Simulation summary

Ba3FeBi2O9 in P-3m1, +2.25% shear strain between [11-20] and [1-100] by r²SCAN+rVV10 -> density of states within about 0.4 eV of the Fermi energy 0.083 states/eV per atom, spin polarization P close to the Fermi level -21.58 %, maximum local spin moment 3.859 μ_B
Ta7Pt in I4/mmm, -1.5% uniaxial strain along [100] by r²SCAN -> cell parameter along the c axis 13.24 angstrom, density 17.42 g/cm^3, avg. NN distance rNN 2.796 angstrom, shortest bond length from Pt to its first coordination sphere 2.813 angstrom, longest Pt–neighbour distance in the first coordination sphere 2.846 angstrom, average strain perpendicular to the loading direction 0.537 %
Y₆SbAs₃Se₂ in C2 by PET-OMat-S (machine-learned potential) -> VRH shear modulus G 44.25 GPa, Hill Young's modulus EH 110.0 GPa, highest phonon frequency at q = 0 for the cell used in the calculation 210.1 1/cm, enthalpy of mixing ΔH_mix from the Immm end members Y₃Sb₂Se and Y₃As₂Se 9.574 meV atom⁻¹, νH 0.243, speed of sound (longitudinal, polycrystalline) 4.796 km s⁻¹
ScPdIn2 in P4/mmm by PBEsol -> average vF 4.005 10⁵ m/s, VRH shear modulus G 37.02 GPa, Hill Young's modulus EH 98.39 GPa, elastic modulus C11 123.5 GPa, elastic modulus C12 75.39 GPa, elastic modulus C13 86.70 GPa